DFT results

Q: What does PBEsol give for zinc tin antimonide (ZnSnSb$_{2}$) (R3m)?
A: The DOS within ~0.2 eV of E$_{F}$ is 0.132 states/eV per atom.

Task: estimate the r²SCAN result for the (001) surface of MnP-type NiSi (Pnma) (5.5 Å film).
Answer: DOS within ~0.2 eV of E$_{F}$ 0.575 states/eV per atom

Q: What does PBEsol give for RuPt(11$\bar{2}$0) surface (P$\bar{6}$m2) (6.8 Å slab)?
A: The DOS within ~0.2 eV of E$_{F}$ is 1.499 states/eV per atom.

Q: What does PBE give for a (001)-oriented slab of molybdenum (Mo) (thickness: approx. 8 Å)?
A: The DOS within ~0.2 eV of E$_{F}$ is 1.422 states/eV per atom.

Task: estimate the r²SCAN result for a sheet of WMoTe4 (Pmn21) (2 layers).
Answer: DOS within ~0.2 eV of E$_{F}$ 0.181 states/eV per atom

Q: What does PBEsol give for Pt$_{2}$Ni$_{3}$(0 0 1) surface (C2/m) (8.3 Å slab)?
A: The DOS within ~0.2 eV of E$_{F}$ is 1.656 states/eV per atom, the spin polarization ratio near the Fermi energy is -56.38 % and the max. atomic spin moment m$_{s}$ is 0.773 μ_B.

Q: What does RPBE give for ZrTiN$_{2}$(10$\bar{1}$0) surface (R$\bar{3}$m) (3.6 Å slab)?
A: The DOS within ~0.2 eV of E$_{F}$ is 0.642 states/eV per atom.

Q: What does LDA give for VTaC$_{2}$ (R$\bar{3}$m)?
A: The DOS within ~0.2 eV of E$_{F}$ is 0.393 states/eV per atom and the average v$_{F}$ is 5.056 10⁵ m/s.

Q: What does PBE give for TaIrSi$_{2}$(0 1 0) surface (Pmn2$_{1}$) (11.2 Å slab)?
A: The DOS within ~0.2 eV of E$_{F}$ is 0.629 states/eV per atom.

Q: What does PBEsol give for Zr2AlN (P63/mmc)?
A: The DOS within ~0.2 eV of E$_{F}$ is 0.374 states/eV per atom.

Q: What does PBE give for rock-salt silicon carbide(0 0 1) surface (Fm$\bar{3}$m) (8.1 Å slab)?
A: The DOS within ~0.2 eV of E$_{F}$ is 0.299 states/eV per atom.

Q: What does RPBE give for the (100) surface of WMoSi4 (C2/m) (12.2 Å film)?
A: The DOS within ~0.2 eV of E$_{F}$ is 0.455 states/eV per atom.

Q: What does LDA (VWN) give for a 2D slab of Hf$_{3}$S$_{3}$Te$_{2}$Se (P31m) (2-layer)?
A: The DOS within ~0.2 eV of E$_{F}$ is 0.123 states/eV per atom.

Task: estimate the PBEsol result for Nb$_{2}$WMo$_{2}$(0001) surface (R$\bar{3}$m) (13.8 Å slab).
Answer: DOS within ~0.2 eV of E$_{F}$ 0.780 states/eV per atom

Experiment gives MnAlGe (P4/nmm) an ordered moment of 1.7 μB (Cu2Sb type, for Mn, M(I) site).
Task: estimate the optB86b-vdW result for C38-type manganese aluminum germanide.
Answer: DOS within ~0.2 eV of E$_{F}$ 0.544 states/eV per atom, spin polarization ratio near the Fermi energy -48.33 % and max. atomic spin moment m$_{s}$ 1.764 μ_B

Q: What does LDA give for 211 MAX phase vanadium aluminum carbide(10$\bar{1}$0) surface (5.0 Å slab) (remark: doubtful)?
A: The DOS within ~0.2 eV of E$_{F}$ is 0.700 states/eV per atom.

Q: What does PBE give for titanium monosilicide (TiSi) (Cmmm)?
A: The DOS within ~0.2 eV of E$_{F}$ is 0.536 states/eV per atom.

Task: estimate the PBE result for a (001)-oriented slab of TiAl$_{2}$ (≈12 Å thick, Al → Si substitution at the outermost Al sites).
Answer: DOS within ~0.2 eV of E$_{F}$ 0.508 states/eV per atom

Task: estimate the PBEsol result for the (1 0 0) face of cobalt monoboride (CoB) (Pnma) (5.1 Å slab) (remark: doubtful).
Answer: DOS within ~0.2 eV of E$_{F}$ 0.744 states/eV per atom

Task: estimate the LDA result for TiNb$_{2}$CN$_{2}$(10$\bar{1}$0) surface (P$\bar{3}$m1) (10.7 Å slab).
Answer: DOS within ~0.2 eV of E$_{F}$ 0.424 states/eV per atom

Q: What does PBE give for Mg$_{3}$Sn(0001) surface (P6$_{3}$/mmc) (7.7 Å slab)?
A: The DOS within ~0.2 eV of E$_{F}$ is 0.558 states/eV per atom.

Q: What does PBE give for Na$_{2}$CdPb (F$\bar{4}$3m)?
A: The DOS within ~0.2 eV of E$_{F}$ is 0.220 states/eV per atom and the average v$_{F}$ is 6.876 10⁵ m/s.

Task: estimate the PBEsol result for a (001)-oriented slab of scandium monosulfide (ScS) (thickness: approx. 8 Å).
Answer: DOS within ~0.2 eV of E$_{F}$ 0.467 states/eV per atom

Task: estimate the PBE+D3 result for ZnAl(11$\bar{2}$0) surface (R$\bar{3}$m) (4.3 Å slab) (remark: doubtful: the k-mesh, or the interpolation on it, may be too coarse).
Answer: DOS within ~0.2 eV of E$_{F}$ 0.425 states/eV per atom